Computed values

formula, symmetry, system, method, remark, result
the gas-phase reaction BiF3 → BiF2 + F, -, -, ωB97M(2)//PBE0-D3(BJ), not checked against measurements, enthalpy of bond dissociation at 298 K 430.4 kJ mol⁻¹
gaseous InMe2(SiH3), -, name: dimethyl(silyl)indium, PBE0-D3(BJ)//ωB97X-D3(BJ), not checked against measurements, first vertical ionization energy 8.65 eV; adiabatic ionization energy (AIE) 7.78 eV; vertical first electron affinity 0.19 eV; electron affinity E(optimized neutral) − E(optimized anion) 0.66 eV; vertical detachment energy of the anion 1.34 eV
clean Cu(111) single-crystal surface, -, "ordered monolayer of the thiol C7H8S (R-SH → RS* + ½ H2, R = benzyl), 4.55 molecules per nm², 2 per cell", rev-vdW-DF2, without the metal adatoms that real thiolates bind, ⟨N_bonds⟩ (molecule–surface) 3 per molecule; mean bond length between adsorbate S and surface Cu 2.46 Å
hexagonal copper phosphide Cu3P, P63cm, r2SCAN structure, PBEsol + Boltzmann transport with a constant mean free path, not checked against measurements, "transverse orbital magnetoresistance Δρ/ρ at Bλ = 100 T nm (averaged over three axes) 6.4 %; transverse orbital magnetoresistance Δρ/ρ at Bλ = 1000 T nm (averaged over three axes) 130 %; longitudinal orbital magnetoresistance Δρ/ρ at Bℓ = 100 T nm, averaged over three axes 3.3 %; longitudinal orbital magnetoresistance Δρ/ρ at Bℓ = 1000 T nm, averaged over three axes 35 %"
"NH3 adsorbed on fluorinated α-Al2O3(0001), with 15.3 bridging F per nm²", -, "coverage 0.73 per nm², intact", RPA@PBEsol//r²SCAN+rVV10, not checked against measurements, adsorbate binding energy Eb (more negative = stronger binding) -0.11 eV
amorphous In-Ga-Zn-O (In:Ga:Zn = 1:3:2), -, "Ga atom (bonded to 4 O; 2.80 Å from the defect) at an O vacancy (charge +2; the missing O was bonded to 1 In and 2 Ga; nearest metals Ga at 2.3 Å, In at 2.3 Å, Ga at 2.8 Å, Ga at 3.2 Å and Ga at 3.2 Å)", HSE06 on r²SCAN geometries, such values missed their lab check; a learned potential made the glass, C_Q(⁷¹Ga) -9.3 MHz
near-interface oxygen vacancy in a-HfO2/a-In2O3, -, "1.0 Å into the amorphous HfO2 from interface 1, total charge +1, reaction: H in the O vacancy → the vacancy + H on a nearby anion", r2SCAN, one path at one site in one model; only H's modes are counted; not checked against measurements, "ZPE correction to the forward barrier (H) -0.049 eV; zero-point vibrational energy (ZPVE) correction to the forward barrier height, deuterium case -0.034 eV; change in reverse barrier height due to zero-point energy, H case -0.192 eV; zero-point energy correction to the reverse barrier for deuterium -0.136 eV; ZPE correction to the reaction energy (H) 0.143 eV; ZPE correction to the reaction energy (D) 0.102 eV"
InGaZnO4 with an amorphous structure, -, "O atom (bonded to 2 In, 1 Ga and 1 Zn; 3.25 Å from the defect) at interstitial H (charge -1; as a hydroxyl; nearest metals Zn at 2.3 Å, Ga at 2.3 Å, Ga at 2.5 Å, Ga at 2.6 Å and Zn at 2.9 Å)", r2SCAN, "not checked against measurements; a learned potential made the glass; it may ionize in a larger cell; metals trap two of the electrons, and in HSE06 such forms are almost never as stable as charge +1; without the cell's charged background, about 0.2 eV higher per unit of positive charge; with the core hole its sign may differ", initial-state ΔBE(O 1s) vs. the O mean in the defect-free film 0.31 eV; initial-state chemical shift of the O 1s XPS binding energy from the same atom's defect-free value -0.04 eV
OH-terminated amorphous SiO2 (4.1 OH nm⁻²), -, "tris(acetylacetonato)iridium adsorbed on a full inhibitor layer of (dimethylamino)trimethylsilane (bound by SiMe3(NMe2) + H* → SiC3H9* + C2H7N; 2.8 per nm²), 1.45 nm² cell", HSE06-D3(BJ)//r²SCAN+rVV10, not checked against measurements; crowded by its periodic images; one patch of a glass that a learned potential made; the slab has a lower form, "molecular adsorption energy, E(surface + molecule) − E(surface) − E(molecule) -0.97 eV"
initially clean Ge(100)-p(2×2) with buckled dimers after adsorption of 6.3 F atoms per nm², -, "removal of one surface atom as GeF2(g), 1.28 nm² cell", r²SCAN+rVV10, not checked against measurements; an upper bound, "removal energy of the most easily removed site found, with surface species providing any ligands 2.93 eV"
atomic F adsorbed on Si-terminated CoSi2(111), -, -, detailed balance with unit sticking on r²SCAN+rVV10//rev-vdW-DF2, the same calculation in rev-vdW-DF2 missed its lab check on binding energies, log₁₀ of the desorption rate coefficient in s⁻¹ at 200 °C -37.0; log₁₀ of the desorption rate coefficient in s⁻¹ at 300 °C -28.0; log₁₀ of the desorption rate coefficient in s⁻¹ at 400 °C -21.7
clean C54-TiSi2(001), -, "reaction RuCpEt(CO)2 → C9H9O2Ru* + H* (by C-H scission; RuCpEt(CO)2 = dicarbonyl(cyclopentadienyl)(ethyl)ruthenium), 1.57 nm² cell", RPBE//r²SCAN+rVV10, r2SCAN+rVV10 missed its lab check on barriers; the slab has a lower form, ETS relative to the separated reactants 0.60 eV
"amorphous Si3N4 with 4.3 NH2 and 4.3 NH per nm², carrying the product of N-H* + WCl5 → N-WCl4* + HCl", -, "reaction WCl4* + H2 → WHCl3* + HCl, 1.16 nm² cell, gas at 10 Pa", transition-state theory on optB88-vdW//r²SCAN+rVV10, not checked against measurements; its edge-sharing tetrahedra may be unusually reactive; one patch of a glass that a learned potential made; the slab has a lower form, "log10 of net reaction events per site per second at 150 °C, disregarding competing reactions -11.6; log10 of net reaction events per site per second at 250 °C, disregarding competing reactions -8.9; log10 of net reaction events per site per second at 350 °C, disregarding competing reactions -7.1; log10 of net reaction events per site per second at 450 °C, disregarding competing reactions -5.8"
wurtzite GaN, P63mc, point defect Pt_i, G0W0@r²SCAN + r²SCAN relaxation energies, "a lower state may be missing; spin-orbit coupling matters here, and is left out; less sure for a partly filled d or f shell; the host's gap may be too narrow; not converged with the cell's size; not checked against measurements", (2+/+) charge transition level above the VBM 0.79 eV; (+/0) charge transition level above the VBM 1.54 eV
4H-SiC, P63mc, "point defect Ge_C, 4H polytype, hexagonal (h) C site, charge +2, 2 unpaired electrons, no free-carrier scattering, averaged over directions", HSE06 (partly with r²SCAN force constants) + T-matrix and Boltzmann transport, "the same calculation in r2SCAN missed its lab check on dopants that give free carriers; the defect's scattering is probably a little low; leaves out scattering by the defect's spin or reorientation; rough, as it's largely extrapolated to long waves; rough, as its electronic state depends on the k-points; the force constants are rough", lattice part of the thermal conductivity at 300 K with 1 × 10²¹ defects per cm³ 17.5 W m-1 K-1
gas-phase formation of WClF5 and SiCl3F from WF6 and SiCl4 via ligand exchange, -, -, ωB97X-D3(BJ), -, "reacting W-F bond length in reactant 1 1.84 Å; BO_Mayer(W–F) of the reacting bond in reactant 1 1.09; q(W) (Hirshfeld, reactant 1) 0.99 e; separation between the Si and Cl atoms of the second reactant's reacting bond 2.02 Å; second-reactant Mayer bond order for the Si–Cl bond that undergoes reaction 1.25; net atomic charge of Si in the second reactant from Hirshfeld analysis 0.34 e"
"Hf0.5Zr0.5O2:(Sc,Ta) in the polar Pca2₁ phase, on 6.25% and 6.25% of cation sites respectively", -, "stress-free, one quasi-random Hf14Zr14Sc2Ta2O64 cell, uniform polarization reversal with the polar and spacer layers swapping roles", PBEsol, not checked against measurements, end-point energy difference of the switching path (final minus initial) at fixed dopant arrangement 0.8 meV per formula unit; switched charge density along c divided by two (Ps) 54.6 μC cm⁻²
"Si(100)-(2×1), with one H on each dimer atom", -, "band of the rock of CH3 bonded to N (the 3rd highest in wavenumber of 3 such; 4 modes per cell) at the reacting site after the step Si-H* + HfCp(NMe2)3 → Si-Hf(C5H5)(NMe2)2* + HNMe2, 1.2 nm² cell", PBEsol, the product may have lower forms, mean harmonic wavenumber weighted by IR intensity 1033 1/cm
tetragonal Al-Ti compound Al3Ti, I4/mmm, "(213) surface, outer planes as cut: Al/Al/Ti/Al at depths of 0.0/0.4/0.7/1.1 Å, axes: 3.8 × 3.8 × 8.6 Å", optB88-vdW//rev-vdW-DF2, not checked against measurements, surface energy (at mid-range chemical potentials) 1.61 J m⁻²
reaction Rh(cod)(Cp)* → Rh(cyclo[CCHCHCHCH])(cod)* + H* on Rh(111), -, "cod: 1,5-cyclooctadiene", optB88-vdW//rev-vdW-DF2, the same calculation in rev-vdW-DF2 missed its lab check, energy barrier for the surface reaction from the adsorbed initial state 0.46 eV; ETS − E(gas-phase reactant) -1.05 eV
solid La(C5H5)3, -, "molecules joined by long bonds, space group P21/c, 8 formula units per primitive cell, hypothetical packing copied from the Ho analogue", rev-vdW-DF2, this method missed its lab check on differences between like compounds; this functional's sublimation energies depend on the pseudopotentials, "electronic energy change on sublimation (no vibrational terms) 153.3 kJ mol⁻¹; subl. enthalpy (298 K, ΔE_static − 2RT approximation) 148.4 kJ mol⁻¹; static sublimation energy without molecular relaxation 169.7 kJ mol⁻¹; conformational energy change from the in-crystal to the relaxed gas-phase geometry -16.4 kJ mol⁻¹"
wurtzite AlN, P63mc, "B_Al-O_N pair, in its lowest form at each charge", HSE06, not checked against measurements, "variation in defect formation energy with Fermi level at the top of the valence band, charge state +1, isotropic volume change of -1.5% -145 meV; variation in defect formation energy with Fermi level at the top of the valence band, charge state +1, isotropic volume change of +1.5% 139 meV; strain-induced shift in formation energy under -2% in-plane biaxial strain on (001), q = +1, EF = E_VBM -391 meV; strain-induced shift in formation energy under +2% in-plane biaxial strain on (001), q = +1, EF = E_VBM 336 meV; ΔE_form (-1% strain, uniaxial stress ∥ [100], q = +1, EF at VBM, most stable orientation) -145 meV; ΔE_form (+1% strain, uniaxial stress ∥ [100], q = +1, EF at VBM, most stable orientation) 27 meV"
monoclinic HfO2, -, "point defect P_Hf, charge +1, C1 symmetry, atom: the defect's P, with 4 O as neighbours", r2SCAN, -, largest principal self-force constant with all other atoms frozen 65.9 eV/Å²; self-force constant along the middle principal axis with the rest of the lattice frozen 56.6 eV/Å²; minimum principal value of the onsite force-constant tensor Φii (all other atoms clamped) 43.1 eV/Å²
isolated neutral Sc–Kr atom pair, -, lowest electronic state found, scalar-relativistic r²SCAN, -, E(next) − E(lowest) for the electron configurations found at R = 3.25 Å 0.08 eV; E(next) − E(lowest) for the electron configurations found at R = 3.5 Å 0.06 eV
amorphous In-Ga-Zn oxide (In:Ga:Zn = 2:1:1), -, nearest metal to an H on metal at an O vacancy holding one H (charge -1; with two electrons trapped on metals), HSE06 ΔSCF on r²SCAN geometries, not checked against measurements; a learned potential made the glass; most sites may ionize in a larger cell; some sites aren't minima in HSE06; some sites include a lasting rearrangement of the glass; most sites are probably less stable than at charge +1, 1σ scatter in ΔEB(Ga 2p) over 6 sites where the atom is Ga 0.36 eV
"non-polar orthorhombic (Pbcn) HfO2 with Al on 12.5% of the cation sites and compensating vacancies on 3.12% of the O sites, with the dopants filling adjacent cation planes in turn, normal to the polar phase's c axis", -, "stress-free, Hf28Al4O62 cell", r2SCAN, not checked against measurements, shortest axis of the pseudocubic unit cell 4.885 Å; intermediate-length cell edge in the pseudocubic setting 5.142 Å; longest edge of the pseudocubic cell 5.661 Å
W on Zr's site in free-standing monolayer 1T-ZrSe2, -, -, rev-vdW-DF2, not checked against measurements, formation energy when neutral (from bcc W and hcp Zr) 4.08 eV
interstitial H in a stack of monoclinic HfO2(001) between TaN(001) electrodes, -, "3.3 Å inside the electrode from interface 1, 7.5×10¹³ per cm²", r2SCAN, one site in one model; unstable Bader basins, Bader charge on H -0.53 e
Ir(C2H5)F5 adsorbate on the Al/Ir-terminated IrAl(110) facet, -, -, RPBE//rev-vdW-DF2, the same calculation in rev-vdW-DF2 missed its lab check, "formation energy ΔEf with respect to solid iridium and gaseous CH4, HF and H2 3.95 eV"
Al-doped rutile TiO2 with 2 Al replacing Ti and 1 O vacancy per 8 formula units, -, "lowest arrangement found, (100) film at +1% biaxial strain, space group P1, the ideal rutile cell's axes", PBEsol on r²SCAN+rVV10 geometries, this method missed its lab check, electronic dielectric constant along a 5.51; ε∞ (E ∥ b) 5.63; ε∞ (E ∥ c) 6.51
"Ce-substituted Pca2₁ HfO2, 6.25% of cation sites", -, "(111) film at 0% biaxial strain, one quasi-random Hf30Ce2O64 cell, lowest unconstrained path found for polarization reversal in 32 formula units", HSE06 on r²SCAN+rVV10 geometries, not checked against measurements, ferroelectric switching barrier 66.5 meV per formula unit
2H-MoS2 (P63/mmc) with Ta on 12.5% of the Mo sites (2.3×10²¹ cm⁻³), -, "bulk layered crystal, periodic array of neutral dopants, at the undoped r2SCAN+rVV10 lattice, no spin-orbit coupling", HSE06 on r²SCAN+rVV10 geometries, this method missed its lab check, rigid-band m*_opt of the dopant-free host at matched hole concentration 0.880 mₑ; unscreened plasmon energy of the undoped host at matched hole density in the rigid-band approximation (RBA) 1.90 eV